Computed values

1. HgGeSe (P21/m), (010) surface, 7.9 Å film: GGA-PBEsol VBM depth below vacuum 4.63 eV
2. Mg2 O8 P2 Sr1 (P-3, trigonal), (10-11) surface plane, 11.8 Å thick layer: HSE12s VBM depth below vacuum 7.89 eV
3. Mo2 V7 W2 (C2/m, monoclinic): GGA-PBEsol volume per atom 13.8 Å³ per atom
4. Al4 Fe1 Mn3 (P4/mmm, tetragonal), point defect Ru_Fe, 1/4 substitution: GGA-PBEsol substitutional energy -0.38 eV